According to harmonic transition-state theory on RPBE//rev-vdW-DF2, the reaction Mo(C₆H₆)₂* → Mo(cyclo[CCHCHCHCHCH])(C₆H₆)* + H* on Mo(110) precovered with 9.1 CO per nm² (slab cell with a surface area of 1.75 nm²) (remark: the barrier may be too low, as DFT didn't follow the whole path; any barrier to entering the layer is left out; DFT didn't follow the whole path; may be too fast, as any rise to the separated fragments isn't counted) has a log10 of the reaction probability per collision from the gas (300 °C, if the layer doesn't block it) of -17.5. At the harmonic transition-state theory on rev-vdW-DF2 level, the reaction Ru(EtCp)(dmpd)* → Ru(EtCp)* + dmpd* on Ru(10-15) precovered with 5.9 CO per nm² (1.69 nm² cell, dmpd: 2,4-dimethylpentadienyl) (remark: this method missed its lab check on clean surfaces' barriers; the barrier may be too high, as the path starts above the reactants' lowest state; any barrier to entering the layer is left out; only an estimate, as no saddle converged; may be too fast, as any rise to the separated fragments isn't counted) shows a log10 of the reaction probability per collision from the gas (300 °C, if the layer doesn't block it) of 0.0. According to harmonic transition-state theory on rev-vdW-DF2, the reaction RhCp(CO)2* → Rh(CO)2* + (Cp)* on Rh(211) precovered with 11.2 H per nm² (slab cell with a surface area of 1.78 nm²) (remark: this method missed its lab check on clean surfaces' barriers; only an estimate, as no saddle converged; may be too fast, as any rise to the separated fragments isn't counted) has a log10 of the reaction probability per collision from the gas (300 °C, if the layer doesn't block it) of 0.0. At the harmonic transition-state theory on RPBE//rev-vdW-DF2 level, the reaction Ir(MeCp)(cod)* → Ir(cyclo[CCH2CH2CHCHCH2CH2CH])(MeCp)* + H* on Ir(211) precovered with 7.7 NH per nm² (1.82 nm² cell, cod: 1,5-cyclooctadiene) (remark: any barrier to entering the layer is left out; DFT didn't follow the whole path; may be too fast, as any rise to the separated fragments isn't counted) shows a log10 of the reaction probability per collision from the gas (300 °C, if the layer doesn't block it) of -45.4. At the harmonic transition-state theory on optB88-vdW//rev-vdW-DF2 level, the reaction SiH3N(CH3)2* → SiH2N(CH3)2* + H* on Si-terminated PtSi(011) (axes b < a < c) precovered with 3.8 CH2CHCH2 per nm² (slab cell with a surface area of 1.58 nm²) (remark: the same calculation in rev-vdW-DF2 missed its lab check on clean surfaces' barriers; any barrier to entering the layer is left out; may be too fast, as any rise to the separated fragments isn't counted) shows a log10 of the reaction probability per collision from the gas (300 °C, if the layer doesn't block it) of -5.4. According to harmonic transition-state theory on r2SCAN+rVV10//rev-vdW-DF2, the reaction SiHCl3* → SiCl3* + H* on Si-terminated MnP-type RhSi(011) (axes b < a < c) precovered with 3.8 CH2CHCH2 per nm² (slab cell with a surface area of 1.58 nm²) (remark: the same calculation in rev-vdW-DF2 missed its lab check on clean surfaces' barriers; the layer has a lower arrangement that the search missed; the layer rearranges into a higher form than its reference, and a lower one may exist; any barrier to entering the layer is left out; may be too fast, as any rise to the separated fragments isn't counted; further bonds break past the saddle) has a log10 of the reaction probability per collision from the gas (300 °C, if the layer doesn't block it) of -4.7. According to harmonic transition-state theory on optB88-vdW//rev-vdW-DF2, the reaction Ta(CH3)3Cl2* → Ta(CH3)3Cl* + Cl* on Al-terminated Al3Ta(110) precovered with 17.2 H per nm² (1.4 nm² cell) (remark: the same calculation in rev-vdW-DF2 missed its lab check on clean surfaces' barriers; the barrier may be too high, as the path starts above the reactants' lowest state; the surface itself rearranges; the layer rearranges into a higher form than its reference, and a lower one may exist; the search may have missed a lower arrangement of the layer; may include a further rebuilding of the surface; any barrier to entering the layer is left out; may be too fast, as any rise to the separated fragments isn't counted) has a log10 of the reaction probability per collision from the gas (300 °C, if the layer doesn't block it) of -6.3. According to harmonic transition-state theory on RPBE//rev-vdW-DF2, SiCl₄* → SiCl₃* + Cl* on CsCl-type RuSi(110), Ru/Si termination, 6.2 CO per nm² precoverage (slab cell with a surface area of 0.97 nm²) (remark: may be too fast, as any rise to the separated fragments isn't counted; DFT didn't follow the whole path) has a log10 of the reaction probability per collision from the gas (300 °C, if the layer doesn't block it) of -26.6.